Computed values

Calculations on Mg2In3CrS8 (R-3m) with HSE06 yield a calculated smallest direct band-gap energy E<sub>g</sub>,dir of 2.60 eV. Calculations on Ba<sub>6</sub>Rh<sub>2</sub>PtAg (R3, rhombohedral) with r2SCAN (remark: metallic, and in good metals electrons carry most of the heat) yield a Pugh's ductility index (B/G) of 2.97, a longitudinal elastic wave velocity (v<sub>l</sub>) of 2.54 km s⁻¹, a transverse elastic wave velocity v<sub>t</sub> of 1.22 km s⁻¹, an average sound velocity of 1.38 km s⁻¹, a T<sub>Debye</sub> of 121 K and a lower limit of lattice thermal conductivity of 0.24 W/(m K).